Computed values

* e + HfCl₄(C₂H₄) → C₂H₄ + HfCl₄+ + 2e (dissociative ionization, gas phase): r2SCAN-D4//ωB97X-D3(BJ) (remark: not checked against measurements) thermodynamic threshold energy at 0 K 11.37 eV
* the gas-phase ion-pair formation e⁻ + MnOCl2 → MnOCl⁺ (rearranged) + Cl⁻ + e⁻: PBE0-D3(BJ)//ωB97X-D3(BJ) (remark: not checked against measurements; a ground state's spin is unsure) thermodynamic threshold energy at 0 K 9.27 eV
* gas-phase ion-pair formation e⁻ + InCl2(NMe2) → InCl2⁻ + NMe2⁺ + e⁻: r2SCAN-D4//ωB97X-D3(BJ) (remark: not checked against measurements; a ground state's spin is unsure; the ion is taken intact, though it has a lower isomer) thermodynamic threshold energy at 0 K 7.49 eV
* gas-phase dissociative electron attachment e⁻ + AlMeI2 → AlI2⁻ + CH3: PBE0-D3(BJ)//ωB97X-D3(BJ) (remark: not checked against measurements) thermodynamic threshold energy at 0 K 0.73 eV
* gas-phase dissociative electron attachment e⁻ + Mo(NtBu)(OH)2 → Mo(OH)2⁻ + NtBu: ωB97M-V//ωB97X-D3(BJ) (remark: not checked against measurements; a ground state's spin is unsure) thermodynamic threshold energy at 0 K 3.90 eV
* electron attachment to an isolated SiF(OSiH₃) molecule with dissociation into neutral SiF and the SiH₃O⁻ anion: r2SCAN-D4//ωB97X-D3(BJ) (remark: not checked against measurements) thermodynamic threshold energy at 0 K 2.37 eV
* gas-phase dissociative ionization e⁻ + SnCl4(PMe3) → SnCl3(PMe3) + Cl⁺ + 2 e⁻: ωB97M-V//ωB97X-D3(BJ) (remark: not checked against measurements) thermodynamic threshold energy at 0 K 16.37 eV
* loss of H⁻ from ZnH(NH₂) on gas-phase electron attachment to leave neutral Zn(NH₂): PBE0-D3(BJ)//ωB97X-D3(BJ) (remark: not checked against measurements) thermodynamic threshold energy at 0 K 2.75 eV
* gas-phase dissociative ionization e⁻ + nPrNH2 → nPr + NH2⁺ + 2 e⁻, parent molecule: propylamine: PBE0-D3(BJ)//ωB97X-D3(BJ) thermodynamic threshold energy at 0 K 14.59 eV
* gas-phase ion-pair formation e⁻ + SiMe2Br2 → SiMeBr2⁺ + CH3⁻ + e⁻: ωB97M-V//ωB97X-D3(BJ) (remark: not checked against measurements) thermodynamic threshold energy at 0 K 10.96 eV
* gas-phase dissociative ionization e⁻ + Si(vinyl)F2 → SiF2⁺ + C2H3 + 2 e⁻: PBE0-D3(BJ)//ωB97X-D3(BJ) (remark: not checked against measurements) thermodynamic threshold energy at 0 K 12.84 eV
* the gas-phase dissociative electron attachment e⁻ + SiH3I → SiH2I⁻ + H: CCSD(T)//ωB97X-D3(BJ) (remark: not checked against measurements) thermodynamic threshold energy at 0 K 1.63 eV
* gas-phase dissociative ionization e⁻ + SbMe3 → SbMe2⁺ + CH3 + 2 e⁻: B2GP-PLYP-D3(BJ)//ωB97X-D3(BJ) (remark: not checked against measurements) thermodynamic threshold energy at 0 K 9.91 eV
* CCl₂Br⁺ + H + 2e⁻ channel in electron ionization of gaseous CHCl₂Br: CCSD(T)//ωB97X-D3(BJ) thermodynamic threshold energy at 0 K 11.95 eV
* gas-phase dissociative ionization e⁻ + Ni(CO)(CNMe) → Ni(CNMe)⁺ + CO + 2 e⁻, CNMe: methyl isocyanide: CCSD(T)//ωB97X-D3(BJ) (remark: not checked against measurements; a large triples correction) thermodynamic threshold energy at 0 K 8.54 eV
* loss of H⁻ from MoHCl on gas-phase electron attachment to leave neutral MoCl: r2SCAN-D4//ωB97X-D3(BJ) (remark: not checked against measurements) thermodynamic threshold energy at 0 K 1.76 eV
* the gas-phase dissociative ionization e⁻ + CH2SiH3 → SiH2CH2 + H⁺ + 2 e⁻, parent molecule: silylmethyl radical: B2GP-PLYP-D3(BJ)//ωB97X-D3(BJ) (remark: not checked against measurements) thermodynamic threshold energy at 0 K 15.94 eV
* electron ionization of gaseous RuH₂(PF₃)₂ with neutral loss of RuH₂(PF₃) to leave PF₃⁺ and 2 free electrons: B2GP-PLYP-D3(BJ)//ωB97X-D3(BJ) (remark: not checked against measurements) thermodynamic threshold energy at 0 K 13.02 eV
* MoCl₅⁻ formation by electron attachment to gas-phase MoCl₆ with loss of a neutral chlorine atom: r2SCAN-D4//ωB97X-D3(BJ) (remark: not checked against measurements) thermodynamic threshold energy at 0 K -2.18 eV
* the gas-phase dissociative ionization e⁻ + MoFCl4 → MoCl4 + F⁺ + 2 e⁻: PBE0-D3(BJ)//ωB97X-D3(BJ) (remark: not checked against measurements) thermodynamic threshold energy at 0 K 20.66 eV
* the gas-phase dissociative ionization e⁻ + YCl → Y⁺ + Cl + 2 e⁻: r2SCAN-D4//ωB97X-D3(BJ) (remark: not checked against measurements; a ground state's spin is unsure) thermodynamic threshold energy at 0 K 11.15 eV
* gas-phase electron-impact dissociative ionization GaCl + e⁻ → Cl⁺ + Ga + 2e⁻: CCSD(T)//ωB97X-D3(BJ) (remark: not checked against measurements) thermodynamic threshold energy at 0 K 17.61 eV
* gas-phase ion-pair formation e⁻ + Mo(tBu)Cl5 → Mo(tBu)Cl4⁺ (as loosely held pieces) + Cl⁻ + e⁻: B2GP-PLYP-D3(BJ)//ωB97X-D3(BJ) (remark: not checked against measurements; the neutral has a lower form) thermodynamic threshold energy at 0 K 5.33 eV
* electron-induced loss of a singly charged fluorine cation from gas-phase TaF₅(C₂H₄) leaving neutral TaF₄(C₂H₄) and 2 free electrons: B2GP-PLYP-D3(BJ)//ωB97X-D3(BJ) (remark: not checked against measurements) thermodynamic threshold energy at 0 K 23.09 eV